First-principles data

VGaO4 (space group No. 65) by PBE → average volume per atom 10 Å3/atom
AlBaSiH (space group No. 156), -2.4% biaxial strain in (0001), no Poisson relaxation by PBEsol → average nearest-neighbor distance 2.108 angstrom, minimum first-shell coordination distance d_min of H 1.741 angstrom, longest center-to-vertex distance in the H coordination polyhedron 1.741 angstrom
TiSrO3 (space group No. 194), (0001) plane strained biaxially by +3.6% by PET-OMAD-S (machine-learned potential) → strain energy Es 27.82 meV per atom, half-trace of the in-plane stress tensor (compression negative) 9.732 GPa
Al2B2N3Sb (space group No. 156) by PBEsol → average volume per atom 11 Å3/atom